Cs3TlCl6 [F-43m, no. 216]
functional: r²SCAN
shear modulus: 6 GPa
Young's modulus: 15 GPa

FeCoPt2 [P4/mmm, no. 123]
functional: PBE
density: 15.21 g/cm³
energy above competing phases: -6 meV/atom
cohesive energy: 5.44 eV/atom
states at Fermi level: 0.75 per eV per atom